Computed values

According to GGA-PBEsol, GaAl2InO6 (space group Pm, No. 6) has an energy relative to the composition-weighted average of GaAl3O6 and GaIn3O6 in their Pm forms of -32.33 meV per atom.